First-principles data

With r2SCAN+rVV10 with HSE06 band edges, we obtain for the graphite–1L WSSe (S side down) interface (remark: this method failed a lab check: a barrier's change between two contacts, against spectra) a ΦBn of 0.469 eV and a ΦBp of 1.46 eV.

With r2SCAN+rVV10 with HSE06 band edges, we obtain for the orthorhombic TiSi(210)/hexagonal SrP(10-10) interface (remark: this method failed a lab check: a barrier's change between two metals on one substrate) a ΦBn of 0.214 eV and a ΦBp of 0.922 eV.